Simulation summary

| Compound | Space group | Method | Bulk modulus B_0 [GPa] |
|---|---|---|---|
| monoclinic MgCd2S2Se | No. 8 | SevenNet-0 (machine-learned potential) | 49 |
| triclinic Mg4Sn3GeN8 | No. 1 | PET-OMAD-S (machine-learned potential) | 132 |